Formula & Case & Method & Remark & Result \\
\hline
a 3-atom Mo cluster on α-cristobalite SiO2(101) with 4.9 F per nm² & lowest form found, unreacted with the surface & PBEsol & the same calculation in r2SCAN+rVV10 missed its lab check; rests on an intact structure that is metastable against reacting with the surface; the program warned about an electronic state; the flat form isn't level & cluster binding energy per atom vs. separated adatoms on the surface (positive = bound) 2.86 eV; dissociation energy for loss of one atom as an isolated adatom 3.93 eV; energy per atom relative to the bulk metal 4.20 eV; mean adsorption energy per atom relative to free atoms (positive = exothermic) 2.92 eV \\
a 2-atom Ti cluster on monolayer WSe2 & lowest form found, unreacted with the surface & r²SCAN+rVV10 & this method missed its lab check & cluster binding energy per atom vs. separated adatoms on the surface (positive = bound) 0.45 eV; dissociation energy for loss of one atom as an isolated adatom 0.90 eV; energy per atom relative to the bulk metal 2.89 eV; mean adsorption energy per atom relative to free atoms (positive = exothermic) 1.99 eV \\
a 6-atom Ag cluster on Ir(111) & lowest form found, unreacted with the surface & RPBE & the same calculation in r2SCAN+rVV10 missed its lab check & cluster binding energy per atom vs. separated adatoms on the surface (positive = bound) 0.04 eV; dissociation energy for loss of one atom as an isolated adatom 0.07 eV; energy per atom relative to the bulk metal -0.07 eV; mean adsorption energy per atom relative to free atoms (positive = exothermic) 2.09 eV; energy to split into supported clusters of 4 and 2 atoms 0.14 eV; energy to split into supported clusters of 3 and 3 atoms 0.09 eV \\
3-atom Ru cluster on TiN(111), with a full layer of O in the places of the next N, and H on one O in three & lowest-energy geometry found, no chemical reaction with the support & r²SCAN+rVV10 & this method missed its lab check; rests on an intact structure that is metastable against reacting with the surface; an idealized termination & cluster binding energy per atom vs. separated adatoms on the surface (positive = bound) 1.38 eV; dissociation energy for loss of one atom as an isolated adatom 2.59 eV; energy per atom relative to the bulk metal 3.58 eV; mean adsorption energy per atom relative to free atoms (positive = exothermic) 3.09 eV \\
4-atom Cu cluster on the bare, p(2×2)-reconstructed Si(100) surface with buckled dimers & lowest-energy geometry found, no chemical reaction with the support & rev-vdW-DF2 & the same calculation in r2SCAN+rVV10 missed its lab check & cluster binding energy per atom vs. separated adatoms on the surface (positive = bound) 0.27 eV; energy per atom relative to the bulk metal 0.46 eV; mean adsorption energy per atom relative to free atoms (positive = exothermic) 3.14 eV; energy to split into supported clusters of 2 and 2 atoms 0.56 eV \\
Au5 cluster adsorbed on monolayer MoS$_2$ & lowest-energy geometry found, no chemical reaction with the support & rev-vdW-DF2 & the same calculation in r2SCAN+rVV10 missed its lab check & cluster binding energy per atom vs. separated adatoms on the surface (positive = bound) 1.22 eV; dissociation energy for loss of one atom as an isolated adatom 1.28 eV; energy per atom relative to the bulk metal 1.24 eV; mean adsorption energy per atom relative to free atoms (positive = exothermic) 2.13 eV; energy to split into supported clusters of 3 and 2 atoms 1.26 eV \\
a 5-atom Ru cluster on graphene & lowest form found, unreacted with the surface & r²SCAN+rVV10 & this method missed its lab check & cluster binding energy per atom vs. separated adatoms on the surface (positive = bound) 2.00 eV; dissociation energy for loss of one atom as an isolated adatom 3.07 eV; energy per atom relative to the bulk metal 3.27 eV; mean adsorption energy per atom relative to free atoms (positive = exothermic) 3.40 eV; energy to split into supported clusters of 3 and 2 atoms 4.40 eV \\
adsorbed copper cluster of 5 atoms on clean α-Al$_2$O$_3$(0001) & lowest-energy geometry found, no chemical reaction with the support & PBEsol & the same calculation in r2SCAN+rVV10 missed its lab check; the flat form isn't level & cluster binding energy per atom vs. separated adatoms on the surface (positive = bound) 1.48 eV; dissociation energy for loss of one atom as an isolated adatom 1.80 eV; energy per atom relative to the bulk metal 1.39 eV; mean adsorption energy per atom relative to free atoms (positive = exothermic) 2.69 eV; energy to split into supported clusters of 3 and 2 atoms 1.62 eV \\